Simulation summary

At the r2SCAN (VASP, relaxed) level, the boron dopant replacing silicon at film site 11, next to 7 Ti and 2 Si atoms, in sample 8 of an amorphous Ti₀.₅₀Si₀.₅₀ contact to silicon shows a segregation energy from the bulk of -0.618 eV, a shift of the electron barrier of -0.0226 eV and a volume added by the dopant of -6.48 Å³.
At the HSE06 (VASP, unrelaxed) level, the Si₀.₅Ge₀.₅/amorphous Ti₀.₅₀(Si,Ge)0.50 interface (sample 10) with S in place of Si at site 1 of layer 2 (neighboring atoms: 3 Ge and 1 Si) shows a segregation energy from the bulk of -1.45 eV and a shift of the electron barrier of -0.344 eV.
According to r2SCAN (our DFT code, unrelaxed), B for Ge in plane 2 (site 3, with 1 Ge and 3 Si as neighbours) at a contact of amorphous Ti0.33(Si,Ge)0.67 on Si0.5Ge0.5, sample 1 has a segregation energy from the bulk of -0.096 eV and a shift of the electron barrier of 0.563 eV.
At the PET-MAD (a learned potential, unrelaxed) level, the sulfur dopant replacing silicon at film site 5, next to 8 Ti and 1 Si atoms, in sample 3 of an amorphous Ti₀.₅₀Si₀.₅₀ contact to silicon shows a segregation energy from the bulk of -1.85 eV.